Computed values

With harmonic phonons in HSE06 (as a correction to r²SCAN's), we obtain for calcite-type gallium borate a mean phonon wavenumber at the HSE06 level of 565 cm-1, a ZPE (HSE06) of 105.1 meV/atom, a wavenumber of the softest cell-doubling phonon with the HSE06 hybrid functional (negative when imaginary) of 143 cm-1 and an upper limit of the HSE06 phonon spectrum of 1439 cm-1.
With DFT-PBEsol, we obtain for the (211) surface of Sr3Ni4In4 (space group I-43m) (no spin) a specific surface energy of 1.0 J/m².